Calculated properties

Na3Gd(PO4)2 (space group P-1) / r2SCAN / per-atom electron population of the occupied Gd(5d) states 1.1 / occupied Gd 5d band centre relative to the VBM -3.35 eV / per-atom electron population of the occupied Gd(4f) states 7.1 / occupied Gd 4f band centre relative to the VBM -2.47 eV / per-atom electron population of the occupied P(3p) states 1.1 / occupied P 3p band centre relative to the VBM -4.82 eV
Ta4Ir2N (space group Fd-3m) / r2SCAN / ΔE_f -0.79 eV per atom